Relaxed structures from a DFT study of interstitial Si near the interface of Si4O5N2 on Si(001)

They can include metastable forms and reference structures, such as a clean host or a free molecule. Learned potentials proposed many of the starting structures, and made any amorphous part.

A periodic cell (H6N22O54Si155), relaxed in HSE06:
237
Lattice="11.5491 0 0 0 11.5491 0 -0.5436 -0.5228 28.8671" pbc="T T T"
O 10.936 7.315 0.049
O 0.39 11.396 0.311
O 3.29 11.358 0.35
Si 9.312 3.898 0.474
Si 10.298 11.461 0.515
Si 2.171 3.663 0.628
O 5.125 6.109 0.594
Si 4.931 11.32 0.64
Si 4.547 7.616 0.666
Si 5.13 3.382 0.773
Si 9.525 7.493 0.949
Si 2.257 7.647 1.052
Si 1.834 11.408 1.138
Si 9.573 1.856 1.784
O 5.564 8.147 1.82
Si 5.458 5.303 2.022
Si 9.585 9.608 1.962
Si 5.462 1.556 2.1
Si 1.8 5.583 2.055
Si 1.839 1.904 2.21
Si 9.41 5.555 2.17
Si 5.546 9.726 2.295
Si 1.818 9.486 2.409
Si 7.581 1.777 3.231
Si 11.357 1.908 3.401
Si 7.414 5.638 3.379
Si 11.401 5.591 3.435
Si 7.637 9.681 3.385
Si 3.661 5.608 3.522
Si 11.343 9.496 3.542
Si 3.694 1.777 3.622
Si 3.704 9.611 3.752
Si 7.51 3.689 4.721
Si 7.514 7.634 4.695
Si 11.369 -0.052 4.792
Si 7.596 -0.02 4.799
Si 11.36 7.528 4.824
Si 3.711 3.725 4.924
Si 11.383 3.734 4.869
Si 3.71 7.556 4.888
Si 3.655 -0.05 5.055
Si 9.412 7.557 6.145
Si 5.678 -0.087 6.224
Si 9.479 -0.067 6.199
Si 1.757 3.709 6.245
Si 5.663 3.698 6.219
Si 9.419 3.725 6.17
Si 1.745 7.56 6.196
Si 5.66 7.58 6.187
Si 1.68 -0.08 6.261
Si 9.43 5.652 7.55
Si 1.723 9.502 7.542
Si 9.452 9.506 7.516
Si 1.741 1.807 7.631
Si 5.652 1.795 7.614
Si 9.461 1.821 7.593
Si 5.665 5.65 7.559
Si 1.76 5.652 7.587
Si 5.638 9.508 7.555
Si 3.7 1.768 8.943
Si 3.715 5.646 8.925
Si 11.369 5.649 8.933
Si 3.668 9.508 8.878
Si 7.552 9.504 8.93
Si 11.37 9.502 8.911
Si 7.554 1.78 8.988
Si 11.379 1.796 8.977
Si 7.548 5.646 8.962
Si -0.156 -0.154 10.328
Si 3.682 -0.165 10.304
Si -0.154 3.717 10.308
Si 3.707 3.696 10.283
Si 7.545 3.715 10.316
Si -0.156 7.599 10.283
Si 3.678 7.604 10.266
Si 7.549 7.588 10.302
Si 7.544 -0.158 10.356
Si 5.596 7.648 11.632
Si 9.487 7.606 11.649
Si 1.782 -0.18 11.708
Si 5.581 -0.174 11.701
Si 9.486 -0.165 11.715
Si 1.788 3.672 11.655
Si 5.614 3.705 11.666
Si 9.474 3.677 11.652
Si 1.765 7.558 11.67
Si 9.533 5.638 12.906
Si 5.539 5.705 12.914
Si 5.59 1.762 13.033
Si 1.772 5.593 12.999
Si 1.771 1.757 13.063
Si 9.473 1.771 13.057
Si 1.82 9.444 13.109
Si 5.633 9.489 13.148
Si 9.485 9.471 13.113
Si 7.545 5.776 14.073
Si -0.159 5.469 14.346
Si -0.159 1.705 14.438
Si 7.519 1.723 14.384
Si 3.696 1.815 14.442
Si 3.677 5.675 14.386
Si -0.119 9.366 14.458
Si 7.584 9.584 14.543
Si 3.722 9.412 14.565
Si 7.357 3.853 15.304
Si -0.044 7.356 15.72
Si 7.579 7.513 15.651
Si -0.173 -0.247 15.789
Si 3.77 -0.116 15.786
Si 3.613 3.782 15.798
Si -0.242 3.584 15.86
Si 7.652 -0.034 16.039
Si 3.691 7.452 15.992
Si 9.087 3.805 16.778
Si 5.641 4.432 16.809
Si 9.525 6.986 16.872
Si 1.779 0.13 16.966
H 1.766 1.631 17.037
Si 5.779 6.786 16.951
Si 1.701 4.291 17.152
Si 1.712 6.777 17.236
Si 5.615 -0.018 17.274
Si 9.687 -0.138 17.46
N 9.34 5.336 17.501
O 8.294 2.705 17.777
O 5.48 10.132 18.169
N 5.643 1.352 18.403
O 6.062 3.949 18.356
O 9.568 10.088 18.401
O 10.155 1.023 18.539
O 6.253 6.971 18.512
N 9.841 7.498 18.51
Si 6.899 2.581 18.612
O 1.901 3.628 18.648
O 1.499 7.362 18.785
Si 9.712 5.886 19.067
Si 1.859 -0.171 19.271
O 3.528 8.693 19.422
Si 9.46 8.845 19.439
N 3.583 -0.144 19.527
Si 4.522 9.956 19.481
O 11.081 5.242 19.662
Si 4.524 1.285 19.755
N 0.985 1.262 19.864
Si 7.12 7.044 19.874
Si 2.021 8.383 19.949
Si 10.803 1.183 20.03
Si 1.818 2.77 20.029
N 7.853 8.616 19.996
N 1.238 9.938 20.023
O 7.382 2.28 20.117
N 8.385 5.846 20.147
N 3.414 2.402 20.558
O 7.568 -0.343 20.732
O 10.457 8.918 20.765
O 5.456 9.684 20.769
O 10.553 -0.149 20.886
O 10.059 2.342 20.909
H 6.114 6.892 20.93
Si 7.056 9.704 21.026
O 0.955 3.641 21.106
Si 0.234 5.122 21.146
Si 7.019 1.113 21.203
Si -0.052 10.123 21.153
N 5.346 1.102 21.299
O 1.93 7.72 21.451
Si 8.77 5.508 21.774
Si 3.853 1.506 22.044
H 2.938 0.363 22.083
N 10.455 5.677 22.114
O 8.401 3.999 22.206
Si 9.147 2.564 22.258
Si 1.801 6.302 22.373
O 7.936 1.504 22.469
H 3.17 5.811 22.597
O 7.901 6.562 22.642
O 7.348 9.232 22.559
O 0.598 10.38 22.616
Si 7.146 7.82 23.321
O 5.542 7.546 23.358
O 3.911 2.013 23.589
O 10.069 2.456 23.566
Si 10.794 6.303 23.673
O 10.514 7.908 23.889
N 0.926 5.984 24
Si 0.975 10.905 24.116
O 3.164 8.165 24.34
O 2.455 -0.032 24.392
H 7.022 4.409 24.356
O -0.032 0.534 24.536
O 9.641 5.612 24.573
Si 4.651 7.609 24.702
Si 3.537 1.075 24.897
Si 10.452 1.672 24.917
N 7.734 7.792 24.93
N 0.798 9.485 25.054
N 7.059 5.001 25.171
Si 10.793 8.811 25.222
Si 8.31 6.147 25.332
O 4.859 0.304 25.417
O 4.573 6.123 25.37
O 9.713 9.979 25.431
Si 2.13 8.569 25.554
O 9.189 0.977 25.653
Si 1.335 5.686 25.742
N 5.307 8.713 25.837
O -0.48 2.765 25.916
Si 6.992 8.899 26.049
N 7.223 10.619 26.045
O 3.003 2.023 26.09
O 2.411 4.529 26.175
Si 5.692 5.23 26.164
O 1.844 7.135 26.254
Si 8.853 11.07 26.271
O 10.835 7.903 26.547
O 2.883 9.483 26.64
Si 5.876 -0.016 26.653
N 5.042 3.762 26.759
N -0.037 5.302 26.761
Si 3.337 3.396 26.922
N 8.804 6.216 26.944
Si -0.405 3.682 27.231
Si 4.372 9.197 27.18
O 6.418 1.378 27.273
Si 10.426 6.532 27.307
O 6.254 6.108 27.421
O 7.4 8.446 27.558
Si 6.023 2.835 27.895
N 5.046 10.617 27.887
O 9.199 11.032 27.857
Si 7.591 6.866 27.955
O 0.67 2.982 28.197
O 9.833 3.671 28.156
O 4.288 7.99 28.233
O 7.388 3.485 28.47
H 1.198 7.334 28.557
N 3.137 3.118 28.658

A periodic cell (H12N44O108Si309, charge +2), relaxed in HSE06:
473
Lattice="11.5491 11.5491 0 -11.5491 11.5491 0 -0.5436 -0.5228 28.8671" pbc="T T T"
O -0.64 7.288 0.165
O -0.643 18.836 0.162
O -8.251 11.316 0.347
O 3.295 11.321 0.342
O -11.161 11.353 0.329
O 0.391 11.354 0.326
Si -1.25 11.419 0.532
Si 10.298 11.418 0.529
Si -2.249 3.83 0.586
O 5.143 6.034 0.61
Si -6.611 11.249 0.642
Si 4.935 11.257 0.645
Si -2.255 15.381 0.582
O 5.151 17.581 0.617
Si 2.196 3.56 0.671
Si -6.98 7.539 0.682
Si 4.566 7.542 0.676
Si 2.192 15.12 0.684
Si -6.367 14.84 0.837
Si 5.184 14.848 0.852
Si -2.078 7.447 1.015
Si -2.082 18.998 1.006
Si 2.271 19.134 1.049
Si 2.269 7.584 1.052
Si -9.707 11.35 1.141
Si 1.841 11.353 1.146
O 5.566 8.085 1.838
Si -1.988 13.338 1.836
Si 9.562 13.335 1.837
O -5.991 8.077 1.856
Si 1.795 5.519 2.049
Si -1.996 9.576 1.981
Si 9.553 9.576 1.979
Si -6.068 13.01 2.142
Si 5.482 13.013 2.148
Si -6.085 16.791 2.051
Si 5.469 16.797 2.062
Si 1.792 17.076 2.056
Si -2.166 5.513 2.237
Si -9.707 13.376 2.248
Si -2.173 17.066 2.232
Si -6.017 9.665 2.306
Si 5.535 9.667 2.302
Si 1.839 13.379 2.251
Si 1.813 9.425 2.402
Si 1.813 20.973 2.4
Si -3.97 13.268 3.274
Si 7.582 13.268 3.276
Si -0.191 1.859 3.427
Si -4.154 5.603 3.431
Si -0.147 5.555 3.444
Si -3.934 9.651 3.404
Si 7.616 9.651 3.402
Si -0.194 13.409 3.428
Si -0.154 17.107 3.443
Si -4.16 17.151 3.426
Si 3.649 5.559 3.523
Si -0.213 9.453 3.534
Si 3.648 17.112 3.528
Si -0.213 21.002 3.532
Si -7.849 13.272 3.644
Si 3.697 13.274 3.647
Si -7.862 9.566 3.754
Si 3.69 9.564 3.752
Si -4.049 7.609 4.715
Si 7.497 7.608 4.712
Si -4.054 15.197 4.742
Si 7.497 15.196 4.745
Si -0.194 7.494 4.825
Si -0.187 11.448 4.795
Si 11.363 11.447 4.794
Si -3.968 11.483 4.828
Si 7.582 11.482 4.829
Si -0.196 19.045 4.825
Si -0.171 3.701 4.873
Si 3.698 7.512 4.885
Si -7.848 15.233 4.927
Si 3.7 15.235 4.929
Si -0.174 15.252 4.873
Si 3.697 19.064 4.888
Si -7.907 11.448 5.063
Si 3.643 11.446 5.063
Si -2.143 7.53 6.144
Si -2.145 19.08 6.143
Si -2.136 3.697 6.171
Si 1.748 3.681 6.244
Si 1.736 7.532 6.194
Si -5.908 7.555 6.192
Si 5.641 7.554 6.191
Si -5.891 11.425 6.229
Si -2.074 11.443 6.199
Si 5.659 11.424 6.229
Si 9.477 11.442 6.199
Si -5.904 15.22 6.223
Si -2.139 15.247 6.17
Si 1.745 15.232 6.244
Si 5.645 15.22 6.224
Si 1.734 19.082 6.195
Si -9.882 11.434 6.261
Si 1.667 11.433 6.26
Si -2.13 5.627 7.545
Si -2.105 9.477 7.512
Si 1.71 9.473 7.538
Si 9.445 9.478 7.513
Si -2.131 17.177 7.544
Si 1.71 21.023 7.54
Si 1.725 1.779 7.618
Si -5.9 5.626 7.556
Si 1.747 5.626 7.582
Si -5.93 9.481 7.556
Si 5.619 9.479 7.556
Si -5.923 13.315 7.598
Si -2.098 13.341 7.576
Si 1.723 13.328 7.615
Si 5.627 13.314 7.598
Si 9.454 13.34 7.576
Si -5.9 17.174 7.557
Si 1.745 17.177 7.583
Si -4.015 5.629 8.949
Si -0.193 5.63 8.925
Si 3.7 5.631 8.917
Si -7.898 9.496 8.871
Si -4.009 9.489 8.911
Si -0.192 9.484 8.901
Si 3.65 9.493 8.869
Si 7.54 9.488 8.911
Si -7.868 13.3 8.923
Si -4.014 13.308 8.946
Si 3.679 13.301 8.919
Si 7.537 13.306 8.945
Si -4.015 17.178 8.95
Si -0.196 17.183 8.924
Si 3.7 17.183 8.915
Si -0.191 21.035 8.903
Si -0.185 1.778 8.96
Si -0.186 13.329 8.957
Si -0.172 -0.162 10.31
Si -4.025 3.68 10.272
Si -0.17 3.696 10.291
Si -7.887 7.597 10.252
Si -4.017 7.581 10.277
Si -0.174 7.586 10.268
Si 3.661 7.595 10.251
Si 7.534 7.581 10.278
Si -7.887 11.38 10.284
Si -4.026 11.389 10.319
Si -0.176 11.387 10.306
Si 3.661 11.379 10.278
Si 7.528 11.388 10.319
Si -7.861 15.225 10.259
Si -4.027 15.231 10.275
Si -0.175 15.247 10.288
Si 3.687 15.226 10.254
Si -0.173 19.137 10.268
Si -2.108 3.645 11.608
Si 1.775 3.657 11.63
Si -2.086 7.604 11.62
Si 1.747 7.556 11.647
Si -5.964 7.661 11.604
Si 5.584 7.657 11.602
Si -5.949 15.233 11.627
Si -2.11 15.196 11.61
Si 1.772 15.214 11.622
Si 5.599 15.234 11.619
Si 1.748 19.112 11.646
Si -2.084 19.156 11.623
Si -9.784 11.379 11.683
Si -5.982 11.389 11.661
Si -2.093 11.394 11.676
Si 1.763 11.377 11.674
Si 5.567 11.386 11.654
Si 9.459 11.393 11.679
Si -2.064 5.612 12.832
Si -6.007 5.693 12.834
Si 5.54 5.695 12.841
Si -2.063 17.164 12.834
Si 1.76 17.14 12.949
Si -2.097 1.764 13.044
Si 1.76 5.585 12.955
Si -5.984 13.308 13.015
Si -2.107 13.311 13.045
Si 1.744 13.307 13.035
Si 5.568 13.307 13.003
Si -9.744 9.462 13.073
Si -5.933 9.523 13.107
Si -2.106 9.492 13.062
Si 1.801 9.461 13.066
Si 5.623 9.521 13.099
Si 9.454 9.493 13.069
Si -9.797 13.305 13.053
Si -4.03 5.768 14.026
Si -4.029 17.324 14.027
Si -0.209 5.43 14.237
Si -0.205 16.991 14.236
Si 3.696 5.67 14.301
Si 3.699 17.229 14.291
Si -0.178 1.709 14.43
Si -0.157 9.411 14.378
Si -4.064 13.277 14.374
Si -0.181 13.271 14.419
Si 7.487 13.28 14.362
Si -7.874 13.364 14.433
Si 3.667 13.379 14.406
Si -0.147 20.967 14.39
Si 3.715 9.446 14.504
Si -7.835 9.459 14.52
Si -3.99 9.618 14.508
Si 7.56 9.619 14.504
Si -4.221 3.859 15.278
Si -4.219 15.412 15.275
Si -0.132 7.357 15.511
Si -0.116 18.911 15.52
Si -4.02 7.535 15.573
Si -4.011 19.089 15.577
Si 3.61 3.81 15.744
Si 3.604 15.365 15.723
Si -0.267 3.61 15.826
Si -11.725 11.315 15.796
Si -0.22 11.315 15.775
Si -7.814 11.449 15.809
Si 3.747 11.454 15.766
Si -0.265 15.168 15.821
Si -7.804 7.47 15.861
Si 3.743 7.469 15.863
Si -3.94 11.533 16.048
Si 7.643 11.541 16.03
Si -2.486 3.847 16.743
Si -2.482 15.407 16.735
Si -2.068 7.056 16.752
Si -5.923 15.99 16.79
Si 5.612 15.994 16.775
Si -2.054 18.619 16.76
Si -5.763 6.793 16.94
Si 5.792 6.79 16.935
Si 1.682 6.877 16.894
Si 1.739 11.715 16.939
Si 1.699 18.428 16.913
Si -9.798 11.74 17.013
H -9.819 13.24 17.015
Si 1.703 15.928 17.04
Si 1.697 4.365 17.059
H 1.713 13.208 17.08
Si 5.59 11.526 17.25
Si -5.977 11.509 17.309
N -2.258 5.413 17.416
N -2.252 16.969 17.411
Si -1.885 11.517 17.461
Si 9.693 11.507 17.462
O -3.264 2.755 17.783
O -3.239 14.291 17.759
O 5.343 10.111 18.127
O 1.358 7.882 18.213
O -6.181 10.114 18.211
O 1.399 19.372 18.23
O -5.495 15.495 18.334
O 6.001 15.479 18.328
N -1.785 7.623 18.393
O 9.485 10.227 18.438
N -5.898 12.893 18.423
N 5.639 12.869 18.431
N -1.768 19.175 18.398
O -1.313 1.111 18.531
O -5.243 6.971 18.497
O 6.288 6.992 18.497
O -2.031 10.238 18.465
O 1.999 15.247 18.532
O 1.971 3.724 18.556
O -1.297 12.641 18.557
Si -4.641 14.139 18.59
Si 6.884 14.151 18.596
Si -1.852 6.001 18.943
Si -1.843 17.556 18.941
Si -9.699 11.492 19.346
Si 1.865 11.566 19.262
Si -2.184 8.922 19.374
Si -2.136 20.482 19.4
O -0.414 5.461 19.466
O 3.456 8.631 19.53
Si 4.477 9.906 19.476
O -0.419 16.988 19.471
O -8.12 8.666 19.57
Si -7.117 9.943 19.55
N -7.984 11.446 19.605
N 3.558 11.405 19.647
Si 1.876 8.261 19.661
Si 1.823 19.92 19.681
Si 4.56 12.839 19.788
Si -7.007 12.87 19.784
N 1.045 1.48 19.94
Si -4.408 7.06 19.881
N 1.062 13.037 19.941
Si -4.397 18.618 19.869
Si -0.68 1.307 20.03
Si 1.924 3.022 20.02
N -3.737 8.668 20.02
N 7.824 8.671 19.997
N -10.35 9.986 20.04
Si -0.676 12.887 20.037
Si 1.919 14.62 20.013
N -3.057 5.931 20.13
O -4.123 13.847 20.089
O 7.345 13.877 20.115
N -3.057 17.485 20.12
N 1.367 9.989 20.259
N 3.473 14.046 20.571
N -8.067 14.064 20.566
O 1.406 7.061 20.68
O -1.118 9.015 20.705
O 5.443 9.707 20.742
O 1.363 18.652 20.679
O -1.156 20.569 20.74
Si 0.439 5.662 20.828
O -6.127 9.71 20.808
O -3.972 11.242 20.83
O 7.557 11.252 20.816
Si 0.439 17.271 20.821
O -1.413 2.472 20.9
H -5.404 6.845 20.932
H 6.152 6.861 20.92
O 10.616 11.527 20.9
O -1.379 14.032 20.928
O 1.314 4.27 20.978
O -0.888 11.552 20.957
O 1.333 15.852 20.965
Si -4.533 9.744 21.079
Si 7.046 9.735 21.055
Si -0.127 10.186 21.154
Si -4.501 12.734 21.224
Si 7.058 12.733 21.24
Si -0.083 21.734 21.171
N -6.176 12.712 21.329
N 5.357 12.676 21.359
Si -2.535 5.653 21.738
Si -2.537 17.215 21.73
Si 2.535 10.224 21.86
N -0.793 5.89 22.034
H 2.859 12.038 22.03
N -0.801 17.434 22.034
H -8.632 12.05 22.078
Si -7.666 13.149 22.069
Si 3.919 13.228 22.055
O -2.899 4.157 22.221
O -2.921 15.717 22.201
Si -2.287 2.668 22.273
Si -2.313 14.236 22.272
O -3.558 13.211 22.448
O 7.98 13.221 22.46
O -3.457 6.696 22.562
O -4.225 9.26 22.604
O 7.289 9.266 22.59
O 0.826 10.432 22.61
O -3.474 18.249 22.551
O -10.995 10.365 22.659
Si -4.328 7.814 23.331
Si 7.204 7.815 23.318
O -5.912 7.434 23.379
O 5.611 7.448 23.367
O -1.387 2.436 23.578
O -7.591 13.585 23.637
O 3.884 13.576 23.622
O -1.412 14.014 23.587
Si -0.592 6.178 23.728
H 1.277 16.332 23.725
Si -0.605 17.725 23.73
H 1.232 4.729 23.753
O -0.735 7.779 24.052
O -0.771 19.304 24.083
Si -10.54 10.887 24.154
H -4.474 4.386 24.346
N 0.853 5.477 24.317
O -8.324 8.082 24.346
Si 1.011 10.935 24.329
H -4.49 15.932 24.348
N 0.837 17.015 24.323
O 3.207 8.088 24.352
O -9.043 11.496 24.361
O 2.511 11.519 24.411
O -1.929 17.097 24.444
O -1.909 5.572 24.46
O 0.041 0.539 24.611
O -0.016 12.103 24.574
Si -6.846 7.511 24.703
Si 4.702 7.515 24.705
N -3.718 7.758 24.931
Si -7.967 12.591 24.913
N -3.747 19.305 24.919
Si -1.063 1.654 24.955
Si 3.604 12.625 24.964
Si -1.117 13.246 24.967
N 0.861 9.48 25.139
N 0.878 21.031 25.118
N -4.441 4.958 25.176
N -4.452 16.511 25.173
Si -3.176 6.097 25.332
Si -3.182 17.648 25.318
O -6.941 6.021 25.372
O 4.6 6.036 25.385
Si -0.68 8.745 25.362
O -6.646 11.809 25.426
O 4.927 11.845 25.421
Si -0.644 20.308 25.358
Si -9.356 8.499 25.549
O -1.76 9.932 25.453
O 9.779 9.907 25.466
Si 2.19 8.478 25.574
O -2.363 12.468 25.624
O 9.211 12.461 25.618
N -6.182 8.611 25.843
N 5.355 8.637 25.83
O -0.537 2.767 25.987
Si 1.334 5.533 25.98
Si 7.041 8.839 26.045
N -4.291 10.551 26.045
N 7.264 10.56 26.043
O -0.536 14.31 26.005
Si 1.335 17.104 25.975
Si -4.506 8.83 26.056
O -8.509 13.513 26.124
O 3.034 13.538 26.143
Si -5.813 5.151 26.18
O 1.788 7.068 26.232
Si -5.819 16.697 26.182
O 1.806 18.626 26.222
Si -2.672 11.016 26.281
Si 8.899 11.014 26.274
O 2.47 4.468 26.393
O 2.47 16.03 26.401
O -0.676 7.89 26.713
O -8.598 9.376 26.658
O 2.94 9.387 26.657
Si -5.641 11.466 26.669
Si 5.932 11.473 26.681
O -0.653 19.459 26.725
N -6.455 15.229 26.806
N 5.096 15.232 26.811
N -2.685 17.726 26.936
N -0.011 5.238 27.012
N -2.687 6.157 26.951
Si -8.148 14.839 27.022
N -0.012 16.801 27.007
Si 3.402 14.874 27.05
Si -7.111 9.098 27.194
Si 4.437 9.109 27.193
O -5.088 12.848 27.307
O 6.465 12.858 27.318
Si -0.405 3.596 27.362
O -5.254 6.039 27.425
Si -1.1 6.491 27.439
Si -0.401 15.167 27.372
O -5.255 17.587 27.425
Si -1.096 18.065 27.429
O -4.094 8.379 27.562
O 7.434 8.384 27.555
N -6.464 10.535 27.895
N 5.075 10.55 27.888
O -2.322 11.011 27.859
O 9.215 11.013 27.863
Si -5.483 14.301 27.943
Si -3.923 6.797 27.963
Si 6.067 14.311 27.958
Si -3.924 18.352 27.952
O 0.711 2.835 28.227
O -7.195 7.894 28.246
O 4.34 7.898 28.233
O 0.719 14.4 28.227
O -1.681 3.575 28.314
O -1.678 15.133 28.319
O -4.128 3.436 28.514
O -4.125 14.973 28.499
H 1.207 7.289 28.561
H 1.211 18.835 28.556
N -8.367 14.542 28.733
N 3.183 14.556 28.75
